DFT results

compound  system  functional  remark  contribution of the assigned motion to the band [%]
(101) surface of α-cristobalite SiO₂ with 4.9 Q³ silanols/nm²  band of the bend of OH bonded to Si (mixed with the Si-O stretch of OH bonded to Si; motion of the slab's own bonds; the 2nd highest in wavenumber of 3 such; one mode per cell) at the reacting site after the step Hf-O-H* + ZnEt2 → Hf-O-ZnEt* + C2H6 (earlier: HfCl4 binds at O-H and loses Cl as HCl, then H2O replaces the grafted group's Cl with OH, releasing HCl (three times)), cell covering 1.6 square nanometres  r²SCAN+rVV10  the product may have lower forms  55